According to r²SCAN, Be₅LiH₁₁ (C222₁) has a density of 0.75 g/cm³ and an energy above competing phases of 15 meV/atom. At the r²SCAN level, ReCl6 (Fm-3m) shows a density of 2.94 g/cm³, an energy above competing phases of 38 meV/atom, a cohesive energy of 2.89 eV/atom and a states at Fermi level of 0.82 per eV per atom. At the r²SCAN level, ZnP4 (P41212) shows a density of 3.43 g/cm³ and a cohesive energy of 3.15 eV/atom. At the GGA-PBE level, Ag₄KF₄ (Cmmm) shows a density of 6.06 g/cm³, an energy above competing phases of 13 meV/atom, a cohesive energy of 3.00 eV/atom and a states at Fermi level of 0.09 per eV per atom. At the r²SCAN level, Fe₂SrO₄ (C2/m) shows a density of 4.34 g/cm³ and a cohesive energy of 5.36 eV/atom. At the r²SCAN level, NiCo₂Ge₂ (P6̄m2) shows a density of 8.29 g/cm³, an energy above competing phases of 72 meV/atom, a cohesive energy of 4.45 eV/atom and a states at Fermi level of 0.32 per eV per atom. According to r²SCAN, Sb₆O₁₃ (Cm) has a density of 5.56 g/cm³, an energy above competing phases of 31 meV/atom and a cohesive energy of 4.18 eV/atom. At the GGA-PBE level, MgSr₂Sb₂ (Ibam) shows a density of 4.29 g/cm³ and a cohesive energy of 2.93 eV/atom. At the r²SCAN level, Ir₃FeMn₄ (P4/mmm) shows a density of 13.10 g/cm³, an energy above competing phases of 38 meV/atom, a cohesive energy of 5.22 eV/atom and a states at Fermi level of 0.62 per eV per atom. According to r²SCAN, CrKF₆ (R3̄) has a density of 3.10 g/cm³, an energy above competing phases of -59 meV/atom and a cohesive energy of 3.90 eV/atom. According to r2SCAN+rVV10, SnFr₂As₂ (Ibam) has a density of 5.83 g/cm³ and an energy above competing phases of -54 meV/atom. According to r2SCAN+rVV10, La₂PBr₂ (R3̄m) has a density of 4.96 g/cm³, an energy above competing phases of -29 meV/atom, a cohesive energy of 5.07 eV/atom and a states at Fermi level of 0.33 per eV per atom.